First-principles data

When one impact of a neutral 25 eV Ar atom on initially bare TiN(100), after 2.8 exchanges per nm² of N for 3 Cl (incident along the normal, aimed at a point 0.1 Å from the highest Ti atom, on a line that passes 0.10 Å from Ti at the top and 0.09 Å from N 1.9 Å below the top, slab at 0 K) is calculated with r²SCAN molecular dynamics (remark: not checked against measurements; one trajectory, not a mean), the final translational energy E_f of scattered Ar is 3.15 eV, the retained energy fraction of reflected Ar is 12.6 %, the angle of emergence of the backscattered Ar from the normal is 2 ° and the scattering angle θ of reflected argon (from the direction of incidence) is 178 °.

When one impact of a neutral 25 eV Ar atom on SiO2(101) (α-cristobalite) with OCH3 at 4.9 per nm² (normal incidence, aimed 0.1 Å from the highest Si atom, on a line passing 1.24 Å from H 1.9 Å above the top and 1.33 Å from C 0.8 Å above the top, slab at 0 K) is calculated with r²SCAN molecular dynamics (remark: not checked against measurements; the total energy wasn't well conserved; one trajectory, not a mean), the final translational energy E_f of scattered Ar is 1.93 eV and the retained energy fraction of reflected Ar is 7.7 %.